Formula & Space group & System & expt. & Functional & Remark & ρ(300 K) [μΩ·cm] \\
\hline
TaTiSi₂ & Pmn2₁ & on the lattice of ZrTiSi2 & - & DFT-r2SCAN & - & 38.5 \\
BaZnGa₂Mg & I4̄m2 & on the lattice of BaZnGa2Al & - & DFT-r2SCAN & - & 18.1 \\
Si₅C & P3m1 & - & - & DFT-PBEsol & doubtful & 88.2 \\
Mg₃ZrRh₄ & R3̄m & - & - & DFT-r2SCAN & - & 6.6 \\
V₂AsC MAX phase & - & - & resistivity 130 μΩ cm (300 K) & DFT-r2SCAN & - & 29.6 \\
ZrZnCu & P-6m2 & on the lattice of ZrAuCu & - & DFT-r2SCAN & doubtful & 58.4 \\
Ti3IrAgIn3 & P-6 & - & - & DFT-r2SCAN & doubtful & 131.9 \\
Hf₄AuGeC₂ & P6̄m2 & - & - & DFT-PBEsol & - & 31.1 \\